Computed values

compound & symmetry & case & functional & result \\
\hline
W₀.₆₁₉Mo₀.₃₈₁S₂ & P6₃/mmc, No. 194 & configurationally random alloy & r²SCAN+rVV10 & ΔH_mix -1.6 meV per atom; regular-solution interaction parameter -0.020 eV per shared site; D_calc 6.56 g/cm3; (V − V_Vegard)/V_Vegard 0.0 % \\
Na₂Li₂B₂O₅ & Cmcm, No. 63 & (001) facet, a half layer of Na termination above Li & r2SCAN & Δz of surface Na (positive away from the slab center) -0.22 Å \\